Na2MnF5 [P4/mmm] by r²SCAN+U → net magnetization 0.00 μ_B/atom
thorium diselenide (ThSe₂) [Pnma, no. 62] by GGA-PBE → crystal density 8.37 g/cm^3, E_hull (compound itself excluded from the hull) 14 meV per atom, crystal binding energy relative to isolated atoms 5.58 eV/atom [expt.: density 8.5 g/cm³]